Calculated properties

[r²SCAN] molybdenum (Mo) (Im-3m), Ru replacing Mo at the peak of the γ-surface path for a 1/2[11-1] displacement on (112): Q_Bader(Ru), site nearest the fault plane = -0.84 e, nearest-neighbor distance of Ru on the site nearest the fault plane = 2.609 Å, Bader charge of Ru far from the fault = -0.86 e, shortest bond length of Ru in the bulk-like region away from the fault = 2.744 Å, relaxation volume far from the fault = -1.8 Å^3
[PBE0-D3(BJ)//ωB97X-D3(BJ)] the gas-phase dissociative electron attachment e⁻ + Hf(OH)3 → Hf(OH)2 + OH⁻ (remark: not checked against measurements): reaction threshold energy from thermochemistry at 0 K = 3.90 eV
[LAK on r2SCAN geometries] a-InGaO (In:Ga = 1:1), O atom (bonded to 1 In and 2 Ga; 3.74 Å from the defect) (the lower in coupling of 2 such) at interstitial H (charge +1; as a hydroxyl; nearest metals Ga at 2.3 Å, Ga at 2.3 Å, Ga at 2.5 Å, Ga at 2.9 Å and In at 3.2 Å) (remark: such values missed their lab check; a learned potential made the glass): ¹⁷O NMR quadrupolar coupling parameter C_Q = 5.06 MHz
[rev-vdW-DF2] cyclo[C(CH3)CH2CH2CH2CH2] adsorbed on Rh(211) (remark: this method missed its lab check): energy of formation from CH4(g) and H2(g) = 3.44 eV
[r2SCAN+rVV10 on r2SCAN geometries] Si0.5Ge0.5(100)-(2×1), with one Cl on each dimer atom, recoil ejection of Cl from the surface, kick 25° from the outward normal at a random open azimuth to the Cl atom, which has 1 Cl-Ge bond to the surface and is outermost, 1.22 nm² cell at 0 K (remark: not checked against measurements): energy to remove a neutral Cl atom to infinity without relaxation = 3.67 eV
[r²SCAN] a-InGaZnO4, O atom (bonded to 1 In, 1 Ga and 2 Zn; 3.45 Å from the defect) at an O vacancy (charge 0; the missing O was bonded to 1 In, 1 Ga and 2 Zn; nearest metals Zn at 1.5 Å, Ga at 2.0 Å, Zn at 2.3 Å, In at 2.9 Å and Ga at 3.3 Å) (remark: not checked against measurements; a learned potential made the glass; with the core hole its sign may differ): O 1s binding energy shift without final-state effects, relative to the O average in the defect-free film = 0.04 eV, initial-state oxygen 1s core-electron binding energy minus that of the same atom without the defect = 0.02 eV
[transition-state theory on r2SCAN+rVV10] dried amorphous SiO2 with 1.4 × 10¹⁴ free OH/cm² and strained, exposed surface Si, reaction Ge2H6 → GeH3* + GeH3* (opening one of the surface's Si-O bonds), 1.45 nm² cell, gas at 10 Pa (remark: this method missed its lab check on sticking probabilities; one patch of a glass that a learned potential made; the slab has a lower form; with estimated vibrations): log10 of the frequency factor for reaction of the adsorbed molecule in s⁻¹ at 250 °C = 11.2, log10 of the rate constant from the adsorbed state in s⁻¹ at 250 °C = -1.3
[r²SCAN] H in hcp Ru at the symmetric tilt grain boundary with boundary plane (11-24) and rotation axis [1-100], one solute atom per 0.65 nm² (remark: this method missed its lab check): segregation energy from interstitial solution in bulk ruthenium to the energetically most favourable site (negative if bound) = -0.40 eV
[r2SCAN+rVV10] cubic rocksalt (B1) AlN with 16.7% chromium substitution on the cation sublattice, stress-free, one quasi-random Al40Cr8N48 cell (remark: an electronic state is unsure): effective number of nearest neighbors of Al = 6.0, average bond length of Al = 2.024 Å, effective number of nearest neighbors of Cr = 6.0, average bond length of Cr = 2.057 Å, effective number of nearest neighbors of N = 6.0, average bond length of N = 2.029 Å
[transition-state theory on r2SCAN+rVV10] W(110) (clean surface), (cyclopentadienyl)tris(dimethylamido)hafnium adsorbed on a full inhibitor layer of diethyl sulfide (bound by Et2S → C2H5S* + C2H5*; 2.7 per nm²), less one molecule per cell,, 1.48 nm² cell, gas at 10 Pa (remark: not checked against measurements; the inhibitors move aside, over an unknown barrier; with estimated vibrations): log10 of the equilibrium site occupancy (fraction of sites) by the intact molecule at 250 °C, neglecting reactions = -8.6
[LC-ωPBE-D3(BJ)/SMD//B3LYP-D4] HBr attack on a Ga(OH)2(H2O)-NH2 cluster representing GaN with Ga–N bond rupture in aqueous medium, 3 further explicit waters, etchant at 1 mol/L, its parts already together, a path on which the metal first binds the new group (remark: this method missed its lab check; the change with temperature is unreliable; the metal has fewer neighbors than in many solids, so may react far more easily than its film; the metal may hold too few waters; ωB97M-V's barriers on metals are below measured ones): common logarithm of the transition-state theory (TST) rate per bond per second with 1 molar pre-associated etchant at 80 °C = 6.4
[a mean-field microkinetic model on r2SCAN+rVV10//rev-vdW-DF2 (worse than guessing on published processes)] thermal atomic layer deposition of WSi2 from W(CO)6 followed by SiH4 on the Si-terminated (112) surface of tetragonal WSi2, doses: 10 Pa for 2 s then 100 Pa for 10 s, with 5 s purges (remark: this model missed its lab check; growth from the precursor alone may be false; the model has no sink for the precursor's carbon, so any that stays limits growth; saturation is unsure, as dense layers rebuild the surface; unlimited, CVD-like growth from an endless supply of gas, with solid WC favoured): net Si loading per cycle at T = 400 °C = 35 atoms/nm², net W loading per cycle at T = 400 °C = 17 atoms/nm²